Compound; Space group; Theory; Result
tetragonal Cu3AsTe4; I-42m; r2SCAN+rVV10; E_form -0.04 eV/atom
CeSiO4; I41/amd; DFT-r2SCAN; "ρ 5.06 g/cm³; E_hull (compound itself excluded from the hull) 22 meV atom⁻¹; atomisation energy per atom 6.68 eV/atom"